Computed values

[r²SCAN+rVV10 with HSE06 band edges] Fm-3m LiCl(100) on Pnma SrSnO3(101), fit 2: VBM of LiCl relative to SrSnO3 = -0.902 eV, CBM of LiCl relative to SrSnO3 = 3.42 eV
[r²SCAN+rVV10 with HSE06 band edges] Cmcm CaSO4(100) on Pmn21 Ag3PS4(100): VBM of CaSO4 relative to Ag3PS4 = -2.85 eV, CBM of CaSO4 relative to Ag3PS4 = 3.07 eV
[r²SCAN+rVV10 with HSE06 band edges] SrTiO3 (100) [Pm-3m]/Cu2ZnSiTe4 (001) [I-42m] heterostructure: VBM of SrTiO3 relative to Cu2ZnSiTe4 = -2.00 eV, CBM of SrTiO3 relative to Cu2ZnSiTe4 = 0.455 eV
[r²SCAN+rVV10 with HSE06 band edges] P21/c La2SiO5(100) on P63mc CdSe(11-20): VBM of La2SiO5 relative to CdSe = -1.79 eV, CBM of La2SiO5 relative to CdSe = 2.99 eV
[r²SCAN+rVV10 with HSE06 band edges] Si3N4 (10-10) [P31c]/RbLaS2 (0001) [R-3m] heterostructure: VBM of Si3N4 relative to RbLaS2 = 0.870 eV, CBM of Si3N4 relative to RbLaS2 = 3.59 eV
[r²SCAN+rVV10 with HSE06 band edges] V2O5 (001) [P21/m]/ZnSnSb2 (101) [I-42d] heterostructure: VBM of V2O5 relative to ZnSnSb2 = -2.71 eV, CBM of V2O5 relative to ZnSnSb2 = -0.235 eV
[r²SCAN+rVV10 with HSE06 band edges] LuNbO4 (110) [C2/c]/BaMg2Bi2 (10-11) [P-3m1] heterostructure, fit 2: VBM of LuNbO4 relative to BaMg2Bi2 = -4.44 eV, CBM of LuNbO4 relative to BaMg2Bi2 = 0.197 eV
[r²SCAN+rVV10 with HSE06 band edges] CuGaSe2 (101) [I-42d]/BaTiO3 (11-20) [R3m] heterostructure, fit 2: VBM of CuGaSe2 relative to BaTiO3 = 2.44 eV, CBM of CuGaSe2 relative to BaTiO3 = 0.133 eV
[r²SCAN+rVV10 with HSE06 band edges] MgB7 (011) [Imma]/SiO2 (10-10) [P3221] heterostructure: VBM of MgB7 relative to SiO2 = 4.03 eV, CBM of MgB7 relative to SiO2 = -1.68 eV
[r²SCAN+rVV10 with HSE06 band edges] Cmc21 BaZnF4(010) on F-43m GaAs(100): VBM of BaZnF4 relative to GaAs = -5.18 eV, CBM of BaZnF4 relative to GaAs = 0.682 eV
[r²SCAN+rVV10 with HSE06 band edges] SrO2 (001) [I4/mmm]/Sb2Te2Se (0001) [R-3m] heterostructure: VBM of SrO2 relative to Sb2Te2Se = -1.29 eV, CBM of SrO2 relative to Sb2Te2Se = 3.21 eV
[r²SCAN+rVV10 with HSE06 band edges] Gd2Ti2O7 (100) [Fd-3m]/Lu2O3 (100) [Ia-3] heterostructure (remark: 4f levels left out): VBM of Gd2Ti2O7 relative to Lu2O3 = 0.477 eV, CBM of Gd2Ti2O7 relative to Lu2O3 = -0.748 eV
[r²SCAN+rVV10 with HSE06 band edges] BaTiO3 (11-20) [R3m]/Ba2MgWO6 (110) [Fm-3m] heterostructure: VBM of BaTiO3 relative to Ba2MgWO6 = -0.212 eV, CBM of BaTiO3 relative to Ba2MgWO6 = -0.835 eV
[r²SCAN+rVV10 with HSE06 band edges] P21/m HfSe3(001) on F-43m ZnS(110): VBM of HfSe3 relative to ZnS = 0.339 eV, CBM of HfSe3 relative to ZnS = -2.24 eV
[r²SCAN+rVV10 with HSE06 band edges] HfZrO4 (001) [P-1] [baddeleyite (001)]/Ba2ZrS4 (001) [I4/mmm] heterostructure: VBM of HfZrO4 relative to Ba2ZrS4 = -1.76 eV, CBM of HfZrO4 relative to Ba2ZrS4 = 2.25 eV
[r²SCAN+rVV10 with HSE06 band edges] LiO (11-20) [P63/mmc]/LiTaO3 (11-20) [R3c] heterostructure: VBM of LiO relative to LiTaO3 = 0.785 eV, CBM of LiO relative to LiTaO3 = -0.0968 eV
[r²SCAN+rVV10 with HSE06 band edges] ZrO2 (110) [Pca21]/NdAlO3 (11-20) [R-3c] heterostructure (remark: 4f levels left out): VBM of ZrO2 relative to NdAlO3 = -0.735 eV, CBM of ZrO2 relative to NdAlO3 = -0.910 eV
[r²SCAN+rVV10 with HSE06 band edges] ZnSiN2 (100) [Pna21]/Ar (100) [Fm-3m] heterostructure, fit 3: VBM of ZnSiN2 relative to Ar = 4.09 eV, CBM of ZnSiN2 relative to Ar = -1.44 eV
[r²SCAN+rVV10 with HSE06 band edges] C2221 Y3TaO7(100) on F-43m InP(110): VBM of Y3TaO7 relative to InP = -2.00 eV, CBM of Y3TaO7 relative to InP = 1.69 eV
[r²SCAN+rVV10 with HSE06 band edges] ZrOS (110) [P213]/CuAlSe2 (110) [I-42d] heterostructure: VBM of ZrOS relative to CuAlSe2 = -1.65 eV, CBM of ZrOS relative to CuAlSe2 = -0.475 eV
[r²SCAN+rVV10 with HSE06 band edges] Cmcm BaZnOS(011) on P21/c La2SiO5(100): VBM of BaZnOS relative to La2SiO5 = 1.73 eV, CBM of BaZnOS relative to La2SiO5 = -1.14 eV
[r²SCAN+rVV10 with HSE06 band edges] GaGeTe (0001) [R-3m]/GeTe (111) [Fm-3m] heterostructure: VBM of GaGeTe relative to GeTe = -0.424 eV, CBM of GaGeTe relative to GeTe = 0.0980 eV
[r²SCAN+rVV10 with HSE06 band edges] ScPdSb (100) [F-43m]/Xe (100) [Fm-3m] heterostructure, fit 4: VBM of ScPdSb relative to Xe = 5.40 eV, CBM of ScPdSb relative to Xe = -1.17 eV
[r²SCAN+rVV10 with HSE06 band edges] Th2N2Te (103) [I4/mmm]/InP (110) [F-43m] heterostructure: VBM of Th2N2Te relative to InP = -0.0117 eV, CBM of Th2N2Te relative to InP = 0.652 eV
[r²SCAN+rVV10 with HSE06 band edges] Sr3GeO (010) [Pnma]/HfO2 (001) [P42/nmc] heterostructure: VBM of Sr3GeO relative to HfO2 = 5.62 eV, CBM of Sr3GeO relative to HfO2 = -0.0259 eV
[r²SCAN+rVV10 with HSE06 band edges] Pm-3m BaZrO3(110) on P-43m Cu3VS4(110): VBM of BaZrO3 relative to Cu3VS4 = -1.92 eV, CBM of BaZrO3 relative to Cu3VS4 = 0.753 eV
[r²SCAN+rVV10 with HSE06 band edges] PdSe (100) [P42/mbc]/BeO (10-10) [P63mc] heterostructure: VBM of PdSe relative to BeO = 3.08 eV, CBM of PdSe relative to BeO = -5.61 eV
[r²SCAN+rVV10 with HSE06 band edges] BeTe (110) [F-43m]/SrZrO3 (100) [Pm-3m] heterostructure, fit 2: VBM of BeTe relative to SrZrO3 = 1.83 eV, CBM of BeTe relative to SrZrO3 = -0.631 eV
[r²SCAN+rVV10 with HSE06 band edges] ZnSnAs2 (101) [I-42d]/WSe2 (0001) [P63/mmc] heterostructure: VBM of ZnSnAs2 relative to WSe2 = 0.200 eV, CBM of ZnSnAs2 relative to WSe2 = -0.572 eV
[r²SCAN+rVV10 with HSE06 band edges] SnSb2Te4 (0001) [R-3m]/MoO3 (100) [Pnma] heterostructure: VBM of SnSb2Te4 relative to MoO3 = 3.13 eV, CBM of SnSb2Te4 relative to MoO3 = 0.143 eV
[r²SCAN+rVV10 with HSE06 band edges] BN (0001) [P63/mmc]/PbS (100) [Fm-3m] heterostructure, fit 3: VBM of BN relative to PbS = -1.90 eV, CBM of BN relative to PbS = 3.18 eV
[r²SCAN+rVV10 with HSE06 band edges] ZrO2 (101) [P42/nmc]/CaMg2As2 (0001) [P-3m1] heterostructure: VBM of ZrO2 relative to CaMg2As2 = -3.73 eV, CBM of ZrO2 relative to CaMg2As2 = 0.121 eV